First-principles data

Mn2InN (P63/mmc) | PBEsol (remark: not the ground state) | elastic constant C13 90.66 GPa | elastic constant C33 217.4 GPa | elastic constant C44 82.84 GPa | largest spin moment on one atom 1.587 μB | Poisson's ratio (Hill average) 0.271 | longitudinal speed of sound in a polycrystal 5.491 km/s